First-principles data

* GeAs2, neutral vacancy on the germanium sublattice (site 2 of 2) in a sheet, supercell size: 48 atoms: HISS valence band maximum below the vacuum level 5.78 eV
* BiInTe3 in P21/m: r²SCAN-L theoretical band gap Eg 0.53 eV
* Ru2Al3 in I4/mmm, platinum incorporated on the aluminum sublattice (next to 6 Al and 8 Ru), Pt doping level: 6.67%: PBEsol+DMFT maximum PM-phase persistent d-shell moment 0.052 μB, largest instantaneous d-shell moment m_inst 1.398 μB
* Mn3Fe3Co2Ni2 in P4mm, copper incorporated on the nickel sublattice (site 1 of 2), Cu doping level: 12.5%: DFT (PBEsol) (remark: doubtful) length of lattice vector a 2.433 Å, cell length c 17.59 Å, mean dopant-site bond length (CN = 12) 2.482 Å, relative variation of the volume per atom 0.304 %